At the PBEsol ΔSCF on r²SCAN+rVV10 geometries level, a surface Al atom (bonded to 4 O and F, and to F of the adsorbate; 1.7 Å below the adsorbate-free surface's top heavy atom) beside intact adsorbed XeF2 on a-Al₂O₃ (7.2 F/nm²) (surface coverage 0.90 nm⁻²) (remark: its lab check passed, but had no case like this; one small patch, and a learned potential made the glass; the surface is metastable, as it has a lower form; at best metastable, as a reacted form is lower) shows a binding energy offset of the aluminum 2p3/2 photoemission peak from the substrate's own peak of 0.69 eV.